DFT results

ZrO2:La,Nb (6.25 and 6.25 cat%, respectively) in the monoclinic P21/c phase, stress-free, one quasi-random Zr28La2Nb2O64 cell; r²SCAN+rVV10; effective coordination number of O 3.3; mean bond length of O 2.143 Å
clean Ru(0001), reaction Ru(tmm)(CO)3 → C7H5O3Ru* + H* (by C-H scission; Ru(tmm)(CO)3 = tricarbonyl(trimethylenemethane)ruthenium) at a full inhibitor layer of 1,3-dimethylimidazol-2-ylidene (bound by IMe → C5H7N2* + ½ H2; 3.8 per nm²), 1.57 nm² cell, gas at 10 Pa; transition-state theory on r²SCAN+rVV10 (remark: not checked against measurements; from a constrained structure, not a true saddle; with estimated vibrations); Arrhenius activation energy of the reaction from the adsorbed state (250 °C) 3.98 eV; log10 of the prefactor of the reaction from the adsorbed state in s⁻¹ (250 °C) 12.5; log10 of the rate constant of the reaction from the adsorbed state in s⁻¹ (250 °C) -25.9; log10 of the reaction probability per collision (250 °C) -39.3